Simulation summary

crystal; symmetry; system; method; remark; result; experimental value
Ag2Al4CuRh; #156; -; MS2; doubtful: it includes the strain energy of another functional's geometry; heat of formation -0.31 eV atom⁻¹; -
SrMn2C2; I4/mmm; -; r²SCAN; without LO-TO splitting; maximum zone-center phonon frequency (no LO-TO splitting) 539 cm^-1; -
SSc3Se2; #71; +2% uniaxial strain along [001]; SevenNet-0 (machine-learned potential); without LO-TO splitting; maximum zone-center phonon frequency (no LO-TO splitting) 257 cm^-1; -
Ga2TaV; #38; -; HSE06; -; heat of formation -0.19 eV atom⁻¹; -
Ta2Co2Ir3Rh; Fmmm; -; AM05; -; calculated bandgap 0.00 eV; -
Bi4Hf3Y4Zr; #12; -; r2SCAN+SOC; doubtful: it includes the strain energy of another functional's geometry; heat of formation -0.57 eV atom⁻¹; -
Ge3S5Se; Cm; -; r2SCAN+D3(BJ); -; calculated minimum vertical band gap 0.561 eV; -
Bi2HfMgO6; #146; -; r2SCAN+D3(BJ)-ATM; -; "lowest optical-branch frequency at the BZ center (negative for an imaginary mode) 72.86 cm^-1; ⟨ε_∞⟩ 5.227; static refractive index n(0) averaged over directions 2.286; double refraction (n_e − n_o) -0.056"; -
CoCrFe4; #216; -; PBEsol+DMFT; -; "max. long-lived d moment (PM state) 3.397 μB; largest instantaneous d-electron local moment 3.720 μB"; -
Al2SrTe4; #97; -2.25% biaxial strain in the (001) plane; HSE06; -; calculated minimum vertical band gap 2.288 eV; -
Ga2In2S5Se; #5; -3% uniaxial strain along [100]; PBEsol; doubtful: the gap is so narrow that the bands may be crossed or inverted; calculated bandgap 0.13 eV; -
Pb3MgSe2Te2; R3m; +2% biaxial strain in the (10-10) plane, other dimensions held; r²SCAN; -; calculated minimum vertical band gap 1.176 eV; -
Ba10CaLa; #139; +1% biaxial strain in the (100) plane; MACE-MPA-0 (machine-learned potential); -; lowest optical-branch frequency at the BZ center (negative for an imaginary mode) 25.98 cm^-1; -
Cs3P; #191; -; r²SCAN; -; heat of formation -0.20 eV atom⁻¹; -
C2SeTeZr4; #187; -; PBEsol; -; "lowest optical-branch frequency at the BZ center (negative for an imaginary mode) 97.59 cm^-1; basal-plane ρ_e-ph at 300 K 15.06 uOhm cm; 300 K lattice-scattering resistivity along c 25.34 uOhm cm; λ_e-ph 0.173; electronic mean free path ℓ at 300 K 18.69 nm"; -
CuHfN2; P3m1; -; PBEsol; -; θ_D from the mean sound velocity 408.7 K; -
BeAg2TiS4; I-42m; -2% uniaxial strain along [100]; PBEsol; without LO-TO splitting; maximum zone-center phonon frequency (no LO-TO splitting) 484 cm^-1; -
manganese aluminum; #221; -; PBEsol; -; "D(E) averaged from about 0.2 eV below to about 0.2 eV above E_F 1.065 states/eV per atom; avg. Fermi velocity v_F 2.594 10⁵ m/s; DOS spin polarization near E_F -83.56 %; maximum atom-resolved spin moment 1.835 μB"; MnAl (τ, P4/mmm): ordered moment = 1.94 μB (for Mn)
AsInO3; #160; -; PBEsol; -; heat of formation -1.38 eV atom⁻¹; -
BeCd3Te4; #121; -; HSE06; -; calculated bandgap 1.99 eV; -
IrPd; #187; -; PBEsol; -; V/N 14.3 Å3/atom; -
CuPtWZn; #216; -; r²SCAN; -; lowest optical-branch frequency at the BZ center (negative for an imaginary mode) 117.7 cm^-1; -
BaCu2O3; #65; -; HSE06; -; V/N 15.0 Å3/atom; -
GeO10Si3Sr2; #2; -; rigid-ion Morse (force field); -; lowest optical-branch frequency at the BZ center (negative for an imaginary mode) 68.85 cm^-1; -
Ge2Pt3Sn; #191; -; r2SCAN+rVV10; doubtful; D(E) averaged from about 0.2 eV below to about 0.2 eV above E_F 0.483 states/eV per atom; -
HfO8PbSr4; #10; +2.25% shear strain between [001] and [010]; HSE06; -; calculated bandgap 3.44 eV; -
Mg2AuZn3; R-3m; -; HSE06; -; V/N 17.0 Å3/atom; -
C2Si2TiW3; #156; -; MS0; -; D(E) averaged from about 0.2 eV below to about 0.2 eV above E_F 0.427 states/eV per atom; -
NbMoSe3Te; P3m1; -; rVV10; without LO-TO splitting; maximum zone-center phonon frequency (no LO-TO splitting) 312 cm^-1; -
F4LaO4Y3; #107; -; r²SCAN; -; "⟨ε_∞⟩ 3.264; static refractive index n(0) averaged over directions 1.807; double refraction (n_e − n_o) -0.120"; -
Zn7SeTe6; R3m; -; PBEsol; -; CBM effective mass 0.11 mₑ; -
NbRu2; #187; -; r²SCAN; -; ρλ product along [001] 14.66 10⁻¹⁶ Ω m²; -